DFT results

- gas-phase ligand exchange Rh(Me-amd)(CO)2 + SiH2Cl2 → RhCl(CO)2 + SiH2ClN(C(CH3)(NCH3))(CH3), Me-amd: N,N'-dimethylacetamidinate: ωB97M-V//ωB97X-D3(BJ) κ_Eckart (highest TS, 100 °C) 1, κ_Eckart (highest TS, 200 °C) 1, κ_Eckart (highest TS, 300 °C) 1, κ_Eckart (highest TS, 400 °C) 1